With PET-OMat-S (machine-learned potential), we obtain for tetragonal NbRh₆Ga (P4/mmm) a lowest zone-centre optic mode frequency (negative when imaginary) of 107.4 cm-1.
Calculations on MgHgZnS3 (P3m1) with PET-MAD-S 1.6+D3(BJ) (machine-learned potential) yield a lowest zone-centre optic mode frequency (negative when imaginary) of 18.83 cm-1.
Calculations on trigonal Li₇Ni₂ (P3̄1m) with MACE-MPA-0 (machine-learned potential) yield a lowest zone-centre optic mode frequency (negative when imaginary) of -61.37 cm-1.
With MACE-MPA-0 (machine-learned potential), we obtain for hexagonal Mn₄GeC₂As (P6̄m2) a lowest zone-centre optic mode frequency (negative when imaginary) of 48.31 cm-1.
With DFT (PBEsol), we obtain for hexagonal PuIn₂ (P6/mmm) (remark: not the ground state) a lowest zone-centre optic mode frequency (negative when imaginary) of 56.39 cm-1.
With HSEsol, we obtain for hexagonal Ta₄InSnC₂ (P6̄m2) a lowest zone-centre optic mode frequency (negative when imaginary) of 56.57 cm-1.
Calculations on tetragonal TiVSi (P4/nmm) with hybrid DFT (HSE06) yield a lowest zone-centre optic mode frequency (negative when imaginary) of 169.0 cm-1.
Calculations on rhombohedral Rh₂CoAgAl₄ (R3̄m) with DFT (PBEsol) yield a lowest zone-centre optic mode frequency (negative when imaginary) of 100.7 cm-1.
Calculations on InAl5As3P3 (P3m1) with MACE-MPA-0 (machine-learned potential) yield a lowest zone-centre optic mode frequency (negative when imaginary) of 37.54 cm-1.
With CHGNet 0.3.0 (machine-learned potential), we obtain for H8Ni3P2O12 (P21/c) a lowest zone-centre optic mode frequency (negative when imaginary) of 39.11 cm-1.
Calculations on rhombohedral Na₂TaBiS₆ (R3̄) with MACE-MPA-0 (machine-learned potential) yield a lowest zone-centre optic mode frequency (negative when imaginary) of -64.08 cm-1.
Calculations on tetragonal Cd₂Hg₃Te₅ (I4̄m2) with DFT (PBEsol) yield a lowest zone-centre optic mode frequency (negative when imaginary) of 21.06 cm-1.
Calculations on tetragonal Y₂Pt₄ZnPb₃ (P4̄m2) with SevenNet-0 (machine-learned potential) yield a lowest zone-centre optic mode frequency (negative when imaginary) of -40.28 cm-1.
With PET-OMat-S (machine-learned potential), we obtain for rhombohedral Hf₄Ir₂Co (R3̄m) a lowest zone-centre optic mode frequency (negative when imaginary) of 74.03 cm-1.
With SevenNet-0 (machine-learned potential), we obtain for MnPt4Ni5 (P4/m) a lowest zone-centre optic mode frequency (negative when imaginary) of 88.27 cm-1.
With PET-OMat-S (machine-learned potential), we obtain for tetragonal ZrVCu₂Sn₄ (P4mm) a lowest zone-centre optic mode frequency (negative when imaginary) of 45.45 cm-1.